At the DFT (PBE) level, a sheet of WSSe shows a mean in-plane Young's modulus of the sheet of 127.2 N/m.